First-principles data

According to r2SCAN+rVV10, the etch step (*O)2SiF2 + Cl2(g) → (*O)SiClF2 + *OCl (Cl2 breaking the Si-O back bond; once the site has reacted with 1 HF) on α-quartz SiO2(10-10) with 7.6 vicinal silanols per nm² (1.31 nm² cell) has a Si-Cl distance at the transition state (a bond that the reaction forms) of 2.70 Å, a O-Cl distance at the transition state (a bond that the reaction forms) of 1.90 Å, a scissile Cl–Cl bond length in the transition-state geometry of 2.31 Å and a silicon–oxygen separation in the transition state for the bond that breaks of 3.06 Å.

At the r2SCAN+rVV10 level, the reaction SiH2Cl2 → SiH2Cl* + Cl* (dissociative adsorption) on Cu(100) clean surface (1.01 nm² cell) shows a transition-state interatomic distance of the Si–Cl bond broken in the reaction of 2.66 Å and a lower bound on the size of the imaginary frequency along the reaction coordinate at the TS of 167 cm-1.